Relaxed structures from a DFT study of Os on W's site at the 1/2⟨111⟩ 71° mixed dislocation in W (Im-3m)

They can include metastable forms and reference structures, such as a clean host or a free molecule. Learned potentials proposed many of the starting structures, and made any amorphous part.

The defect in the dipole's cell (OsW608), relaxed in PBEsol with the first 426 atoms held:
609
Lattice="37.532 0 -0.4553 1.2473 31.2353 0.4388 0 0 8.1959" pbc="T T T"
W 36.922 8.81 -0.157
W 33.022 10.916 -0.154
W 36.726 13.341 -0.213
W 25.342 1.913 -0.13
W 33.29 2.059 -0.055
W 29.279 4.149 -0.1
W 21.42 4.219 -0.142
W 37.208 4.397 -0.07
W 25.363 6.362 -0.116
W 33.159 6.452 -0.11
W 17.566 6.561 -0.118
W 29.231 8.595 -0.12
W 21.526 8.669 -0.101
W 25.385 10.83 -0.106
W 17.797 11.057 -0.054
W 29.192 13.066 -0.135
W 21.614 13.177 -0.065
W 37.399 0.061 0.01
W 13.908 8.953 -0.039
W 6.756 9.249 0.12
W 10.371 11.446 0.058
W 2.994 11.273 0.212
W 26.29 24.372 0.174
W 22.369 26.709 0.159
W 22.564 31.059 0.244
W 3.523 6.744 0.343
W 26.559 28.706 0.284
W 30.724 26.583 0.443
W 30.574 30.956 0.372
W 3.838 2.419 0.469
W 34.691 28.949 0.456
W 7.907 4.784 0.565
W 35.304 20.107 0.642
W 34.958 24.601 0.555
W 20.04 2.066 0.737
W 11.978 2.424 0.666
W 35.546 11.012 0.735
W 35.432 15.554 0.689
W 31.661 17.626 0.715
W 31.445 22.164 0.694
W 27.98 1.911 0.811
W 24.043 4.155 0.781
W 31.907 4.207 0.823
W 16.131 4.413 0.751
W 27.957 6.356 0.797
W 20.171 6.474 0.792
W 35.771 6.537 0.798
W 12.288 6.76 0.789
W 24.091 8.611 0.802
W 31.803 8.641 0.783
W 16.423 8.842 0.838
W 27.934 10.818 0.79
W 20.313 10.959 0.836
W 24.13 13.098 0.822
W 31.718 13.124 0.751
W 27.919 15.289 0.785
W 24.166 17.601 0.849
W 27.91 19.725 0.782
W 35.968 2.169 0.872
W 12.826 11.303 0.92
W 20.399 15.504 0.876
W 24.369 22.143 0.865
W 9.076 9.259 1.008
W 1.271 26.945 0.972
W 5.451 11.428 1.072
W 1.678 13.475 1.123
W 1.591 18.018 1.079
W 25.101 26.576 1.12
W 21.138 28.942 1.104
W 1.912 8.925 1.174
W 25.244 30.956 1.188
W 2.36 4.516 1.311
W 6.277 6.861 1.318
W 29.261 28.708 1.277
W 33.258 31.059 1.315
W 2.561 0.18 1.399
W 6.558 2.53 1.437
W 29.542 24.377 1.395
W 33.459 26.722 1.402
W 37.383 29.07 1.386
W 37.806 20.226 1.523
W 33.908 22.313 1.539
W 37.581 24.701 1.46
W 14.682 2.297 1.61
W 10.719 4.663 1.593
W 34.229 13.221 1.635
W 37.92 15.684 1.569
W 34.142 17.763 1.59
W 30.37 19.81 1.641
W 22.698 1.971 1.667
W 30.627 1.967 1.747
W 26.66 4.128 1.707
W 18.784 4.309 1.671
W 34.549 4.293 1.742
W 22.768 6.404 1.702
W 30.556 6.389 1.712
W 14.949 6.658 1.708
W 26.66 8.584 1.707
W 18.968 8.748 1.732
W 34.368 8.715 1.682
W 30.483 10.849 1.685
W 22.843 10.88 1.731
W 26.659 13.057 1.709
W 30.436 15.331 1.663
W 26.661 17.521 1.716
W 26.745 21.979 1.705
W 11.452 9.096 1.848
W 15.3 11.17 1.795
W 19.111 13.28 1.779
W 22.894 15.396 1.759
W 22.994 19.936 1.793
W 7.911 11.514 1.931
W 23.532 24.479 1.924
W 4.376 9.074 2.019
W 4.16 13.613 1.998
W 23.842 28.814 2.048
W 19.877 31.177 2.043
W 0.517 11.131 2.072
W 27.912 26.455 2.149
W 27.909 30.916 2.146
W 0.861 6.637 2.158
W 31.981 28.82 2.245
W 35.952 31.177 2.249
W 1.129 2.289 2.257
W 5.096 4.655 2.27
W 36.144 26.841 2.329
W 9.261 2.533 2.429
W 36.43 22.428 2.415
W 32.297 24.494 2.371
W 17.369 2.176 2.541
W 9.531 6.867 2.54
W 36.726 13.341 2.519
W 32.94 15.429 2.542
W 36.627 17.897 2.471
W 32.826 19.965 2.501
W 25.342 1.913 2.602
W 29.279 4.149 2.632
W 21.42 4.219 2.59
W 13.451 4.529 2.555
W 25.363 6.362 2.616
W 33.159 6.452 2.622
W 17.566 6.561 2.614
W 29.231 8.595 2.612
W 21.526 8.669 2.631
W 36.922 8.81 2.575
W 25.385 10.83 2.626
W 33.022 10.916 2.578
W 29.192 13.066 2.597
W 25.4 15.314 2.639
W 29.167 17.53 2.582
W 29.065 21.989 2.593
W 37.399 0.061 2.742
W 33.29 2.059 2.677
W 37.208 4.397 2.662
W 13.908 8.953 2.693
W 17.797 11.057 2.678
W 21.614 13.177 2.667
W 21.683 17.723 2.705
W 25.449 19.793 2.655
W 10.371 11.446 2.79
W 2.529 29.18 2.769
W 6.756 9.249 2.852
W 2.994 11.273 2.944
W 2.88 15.809 2.904
W 26.289 24.372 2.905
W 22.369 26.709 2.891
W 26.559 28.706 3.016
W 22.564 31.059 2.976
W 3.523 6.744 3.075
W 30.574 30.956 3.104
W 3.838 2.419 3.201
W 30.724 26.583 3.175
W 34.69 28.949 3.188
W 7.907 4.784 3.297
W 34.958 24.601 3.287
W 11.978 2.424 3.398
W 35.432 15.554 3.421
W 31.661 17.626 3.447
W 35.304 20.107 3.374
W 31.445 22.164 3.426
W 27.98 1.911 3.543
W 20.04 2.066 3.469
W 24.043 4.155 3.513
W 16.131 4.413 3.483
W 27.957 6.356 3.529
W 20.171 6.474 3.524
W 35.771 6.537 3.53
W 12.288 6.76 3.521
W 24.091 8.611 3.534
W 31.803 8.641 3.515
W 27.934 10.818 3.522
W 35.546 11.012 3.467
W 31.718 13.124 3.483
W 27.919 15.289 3.517
W 27.909 19.725 3.514
W 35.968 2.169 3.604
W 31.907 4.207 3.555
W 16.423 8.842 3.57
W 20.313 10.959 3.568
W 24.13 13.098 3.554
W 20.399 15.504 3.608
W 24.166 17.601 3.581
W 24.369 22.143 3.597
W 9.076 9.259 3.741
W 12.826 11.303 3.652
W 1.271 26.945 3.704
W 5.451 11.428 3.804
W 1.591 18.018 3.811
W 21.138 28.942 3.835
W 1.912 8.925 3.906
W 1.678 13.475 3.855
W 25.101 26.576 3.852
W 25.244 30.956 3.92
W 2.36 4.516 4.043
W 6.277 6.861 4.05
W 29.261 28.708 4.009
W 33.258 31.059 4.047
W 2.561 0.18 4.131
W 29.542 24.378 4.127
W 33.459 26.722 4.134
W 37.383 29.07 4.118
W 6.558 2.53 4.169
W 37.581 24.701 4.192
W 14.682 2.297 4.342
W 10.719 4.663 4.325
W 37.92 15.684 4.301
W 34.142 17.763 4.322
W 37.806 20.226 4.255
W 33.908 22.313 4.271
W 22.698 1.971 4.399
W 26.66 4.128 4.439
W 18.784 4.309 4.403
W 22.768 6.404 4.434
W 30.556 6.389 4.444
W 14.949 6.658 4.44
W 26.66 8.584 4.439
W 34.368 8.715 4.414
W 30.483 10.849 4.417
W 26.659 13.057 4.441
W 34.229 13.221 4.367
W 30.436 15.331 4.395
W 26.661 17.521 4.448
W 30.37 19.81 4.373
W 26.745 21.979 4.436
W 30.627 1.967 4.479
W 34.549 4.293 4.474
W 18.968 8.748 4.464
W 22.843 10.88 4.463
W 15.3 11.17 4.526
W 19.111 13.28 4.511
W 22.894 15.396 4.491
W 22.995 19.936 4.525
W 11.452 9.096 4.58
W 7.911 11.514 4.663
W 4.16 13.613 4.73
W 23.532 24.479 4.656
W 4.376 9.074 4.751
W 0.517 11.131 4.804
W 23.842 28.814 4.78
W 19.877 31.177 4.775
W 0.861 6.637 4.89
W 27.912 26.455 4.881
W 27.908 30.916 4.878
W 1.129 2.289 4.989
W 5.096 4.655 5.002
W 31.981 28.82 4.977
W 35.952 31.177 4.981
W 36.43 22.428 5.147
W 32.297 24.494 5.102
W 36.144 26.841 5.061
W 9.261 2.533 5.161
W 36.627 17.897 5.203
W 32.826 19.965 5.233
W 25.342 1.913 5.334
W 17.369 2.176 5.273
W 21.42 4.219 5.322
W 13.451 4.529 5.287
W 25.363 6.362 5.348
W 17.566 6.561 5.346
W 9.53 6.866 5.272
W 29.231 8.595 5.344
W 36.922 8.81 5.307
W 33.022 10.916 5.31
W 29.192 13.066 5.329
W 36.726 13.341 5.251
W 32.94 15.429 5.274
W 29.167 17.53 5.314
W 29.065 21.989 5.325
W 33.29 2.059 5.409
W 29.279 4.149 5.364
W 37.207 4.397 5.394
W 33.159 6.452 5.354
W 21.526 8.669 5.363
W 13.908 8.953 5.425
W 25.385 10.83 5.358
W 17.797 11.057 5.41
W 21.614 13.177 5.399
W 25.4 15.314 5.371
W 21.683 17.723 5.437
W 25.449 19.793 5.387
W 37.399 0.061 5.474
W 10.371 11.446 5.522
W 2.529 29.18 5.501
W 6.756 9.249 5.584
W 2.88 15.809 5.636
W 26.29 24.372 5.637
W 22.369 26.709 5.623
W 2.994 11.273 5.676
W 26.559 28.706 5.748
W 22.564 31.059 5.708
W 3.523 6.744 5.807
W 30.574 30.956 5.836
W 3.838 2.419 5.933
W 30.724 26.583 5.907
W 34.69 28.949 5.92
W 7.907 4.784 6.029
W 34.958 24.601 6.019
W 11.978 2.424 6.13
W 35.304 20.107 6.106
W 20.04 2.066 6.201
W 24.043 4.155 6.245
W 16.131 4.413 6.215
W 31.803 8.641 6.246
W 35.546 11.012 6.199
W 31.718 13.124 6.215
W 27.919 15.289 6.249
W 35.432 15.554 6.153
W 31.661 17.626 6.179
W 27.909 19.725 6.246
W 31.445 22.164 6.158
W 27.98 1.911 6.275
W 35.968 2.169 6.336
W 31.907 4.207 6.287
W 27.957 6.356 6.261
W 20.171 6.474 6.256
W 35.771 6.537 6.262
W 12.288 6.76 6.253
W 24.091 8.611 6.266
W 16.423 8.842 6.302
W 27.934 10.818 6.254
W 20.313 10.959 6.3
W 24.13 13.098 6.286
W 20.399 15.504 6.34
W 24.166 17.601 6.313
W 24.369 22.143 6.329
W 12.826 11.303 6.384
W 1.271 26.945 6.436
W 9.076 9.26 6.472
W 5.451 11.428 6.536
W 1.591 18.018 6.543
W 1.912 8.925 6.638
W 1.678 13.475 6.587
W 25.101 26.576 6.584
W 21.138 28.942 6.567
W 29.261 28.708 6.741
W 25.244 30.956 6.652
W 2.36 4.516 6.775
W 6.277 6.861 6.782
W 33.258 31.059 6.779
W 2.561 0.18 6.863
W 6.558 2.53 6.901
W 29.542 24.377 6.859
W 37.581 24.701 6.924
W 33.459 26.722 6.866
W 37.383 29.07 6.85
W 37.92 15.684 7.033
W 37.806 20.226 6.987
W 33.908 22.313 7.003
W 22.698 1.971 7.132
W 14.682 2.297 7.074
W 18.784 4.309 7.135
W 10.719 4.663 7.057
W 34.368 8.715 7.146
W 30.483 10.849 7.149
W 34.229 13.221 7.099
W 30.436 15.331 7.127
W 34.142 17.763 7.054
W 30.37 19.81 7.105
W 30.627 1.967 7.211
W 26.66 4.128 7.171
W 34.549 4.293 7.206
W 22.768 6.404 7.166
W 30.556 6.389 7.176
W 14.949 6.658 7.172
W 26.66 8.584 7.171
W 18.968 8.748 7.196
W 22.843 10.88 7.195
W 26.659 13.057 7.173
W 19.111 13.28 7.243
W 22.894 15.396 7.223
W 26.661 17.521 7.18
W 26.745 21.979 7.169
W 11.452 9.096 7.312
W 15.3 11.17 7.259
W 22.995 19.936 7.257
W 7.911 11.514 7.395
W 23.532 24.479 7.388
W 4.376 9.074 7.483
W 0.517 11.131 7.536
W 4.16 13.613 7.462
W 23.842 28.814 7.512
W 19.877 31.177 7.507
W 0.861 6.637 7.622
W 27.912 26.455 7.613
W 27.909 30.916 7.61
W 1.129 2.289 7.721
W 5.096 4.655 7.734
W 31.981 28.82 7.709
W 35.952 31.177 7.713
W 32.297 24.494 7.835
W 36.144 26.841 7.793
W 9.261 2.532 7.893
W 36.627 17.897 7.935
W 36.43 22.428 7.879
W 17.369 2.176 8.005
W 13.451 4.529 8.019
W 9.531 6.866 8.004
W 32.94 15.429 8.006
W 29.167 17.53 8.046
W 32.826 19.965 7.965
W 25.4 15.314 8.103
W 25.449 19.793 8.119
W 29.065 21.989 8.057
W 21.683 17.723 8.169
W 2.529 29.18 8.234
W 2.88 15.809 8.368
W 6.654 13.71 0.132
W 7.911 0.322 0.569
W 15.943 0.061 0.672
W 16.619 13.394 0.893
W 16.707 17.962 0.935
W 20.52 20.069 0.92
W 9.16 13.718 0.997
W 12.926 15.846 0.955
W 9.161 18.18 1.007
W 5.34 20.391 1.029
W 12.97 20.376 0.972
W 1.453 22.524 1.032
W 16.854 22.491 0.984
W 9.178 22.655 0.995
W 20.872 24.581 1.006
W 5.267 24.85 1.002
W 13.044 24.82 1
W 17.035 26.928 1.043
W 9.158 27.113 1.01
W 5.194 29.272 0.968
W 13.121 29.265 1.046
W 5.385 15.908 1.052
W 10.575 0.281 1.526
W 15.42 15.737 1.838
W 19.2 17.847 1.821
W 11.654 13.64 1.864
W 7.904 15.953 1.93
W 11.69 18.145 1.891
W 15.505 20.282 1.877
W 7.89 20.423 1.923
W 19.395 22.396 1.877
W 4.019 22.598 1.931
W 11.73 22.629 1.916
W 15.647 24.763 1.922
W 7.867 24.881 1.916
W 3.914 27.032 1.891
W 11.778 27.08 1.932
W 7.842 29.324 1.904
W 4.104 18.115 1.963
W 19.688 26.826 1.963
W 15.78 29.172 1.977
W 5.246 0.281 2.342
W 13.255 0.179 2.469
W 14.136 13.517 2.74
W 17.909 15.621 2.723
W 10.421 15.927 2.808
W 14.203 18.07 2.775
W 18.022 20.183 2.769
W 10.438 20.413 2.818
W 21.912 22.286 2.753
W 6.597 22.645 2.83
W 14.29 22.57 2.813
W 18.254 24.677 2.833
W 2.663 24.786 2.824
W 10.459 24.873 2.828
W 6.542 27.09 2.815
W 10.479 29.325 2.845
W 6.654 13.71 2.864
W 6.63 18.175 2.85
W 2.8 20.323 2.868
W 14.396 27.013 2.851
W 18.45 29.062 2.905
W 7.912 0.321 3.3
W 15.943 0.061 3.403
W 16.619 13.394 3.624
W 9.16 13.719 3.729
W 12.926 15.845 3.686
W 16.709 17.96 3.666
W 9.166 18.19 3.741
W 20.519 20.07 3.651
W 12.975 20.363 3.718
W 16.844 22.491 3.718
W 9.165 22.655 3.741
W 20.87 24.58 3.738
W 13.05 24.831 3.747
W 5.265 24.85 3.733
W 9.165 27.104 3.744
W 5.194 29.271 3.7
W 5.386 15.909 3.783
W 5.339 20.391 3.76
W 1.453 22.524 3.764
W 17.036 26.929 3.775
W 13.122 29.266 3.778
W 10.576 0.282 4.258
W 11.655 13.64 4.596
W 15.42 15.738 4.569
W 19.2 17.847 4.554
W 11.691 18.145 4.625
W 15.504 20.282 4.611
W 19.397 22.397 4.608
W 11.73 22.629 4.64
W 7.866 24.881 4.649
W 3.914 27.032 4.623
W 7.84 29.326 4.636
W 7.903 15.952 4.661
W 4.104 18.115 4.695
W 7.889 20.423 4.657
W 4.021 22.598 4.662
W 15.647 24.764 4.655
W 19.688 26.826 4.695
W 11.777 27.08 4.665
W 15.778 29.171 4.708
W 5.246 0.282 5.074
W 13.256 0.18 5.201
W 14.137 13.516 5.472
W 17.91 15.62 5.455
W 10.421 15.928 5.539
W 14.208 18.059 5.509
W 18.021 20.183 5.501
W 21.912 22.286 5.485
W 6.543 27.089 5.547
W 6.654 13.709 5.595
W 6.631 18.176 5.582
W 2.799 20.323 5.6
W 10.443 20.425 5.564
W 6.587 22.644 5.564
W 14.277 22.571 5.56
W 18.252 24.677 5.564
W 2.661 24.786 5.555
W 10.466 24.862 5.575
W 14.403 27.022 5.586
W 18.451 29.063 5.636
W 10.479 29.324 5.576
W 7.912 0.321 6.032
W 15.942 0.061 6.135
W 16.619 13.394 6.356
W 12.926 15.845 6.42
W 16.708 17.961 6.399
W 20.52 20.069 6.383
W 12.981 20.354 6.445
W 16.85 22.492 6.447
W 5.194 29.271 6.432
W 9.16 13.719 6.461
W 5.385 15.909 6.515
W 9.163 18.185 6.47
W 5.339 20.391 6.493
W 1.454 22.524 6.496
W 9.152 22.657 6.468
W 20.87 24.581 6.47
W 13.056 24.842 6.473
W 5.266 24.851 6.466
W 17.036 26.929 6.507
W 9.162 27.109 6.474
W 13.122 29.267 6.511
W 10.575 0.283 6.99
W 11.655 13.639 7.328
W 15.421 15.735 7.302
W 19.2 17.847 7.286
W 15.503 20.283 7.342
W 19.397 22.396 7.34
W 7.902 15.951 7.393
W 4.103 18.115 7.427
W 11.69 18.147 7.356
W 7.892 20.424 7.388
W 4.018 22.598 7.395
Os 11.729 22.629 7.375
W 15.645 24.762 7.386
W 7.868 24.88 7.38
W 19.689 26.826 7.427
W 3.913 27.032 7.355
W 11.777 27.078 7.396
W 15.78 29.173 7.441
W 7.84 29.327 7.367
W 5.247 0.281 7.806
W 13.255 0.179 7.933
W 14.136 13.516 8.204
W 17.91 15.621 8.187
W 14.205 18.065 8.242
W 18.022 20.183 8.232
W 21.911 22.286 8.217
W 10.421 15.927 8.271
W 6.63 18.175 8.313
W 2.8 20.323 8.332
W 10.432 20.404 8.286
W 6.592 22.644 8.297
W 14.302 22.572 8.282
W 18.253 24.678 8.296
W 2.662 24.787 8.288
W 10.454 24.884 8.298
W 14.4 27.018 8.318
W 6.542 27.089 8.279
W 10.479 29.325 8.308
W 18.451 29.062 8.369
